Calculated properties

Q: What does HSE06 hybrid DFT give for Hg3Mg5 (P63/mcm) (cell and coordinates from the r²SCAN meta-GGA)?
A: The product ρλ of resistivity and mean free path (constant mean free path, along a) is 18.1 ×10⁻¹⁶ Ω m², the product ρλ of resistivity and mean free path (constant mean free path, along c) is 15.0 ×10⁻¹⁶ Ω m² and the product ρλ of resistivity and mean free path (constant mean free path, from the conductivity's mean over directions) is 16.9 ×10⁻¹⁶ Ω m².